First-principles data

Ge2SiN4 (space group I-42d), neutral Si vacancy, 28-atom cell, from the pure elements by PBE (remark: doubtful: it includes the strain energy of another functional's geometry) => E_form 10.21 eV
L10 NiPd by PET-OMat-S (machine-learned potential) => min. optical phonon freq. at Γ (imag. as negative) 180.6 cm-1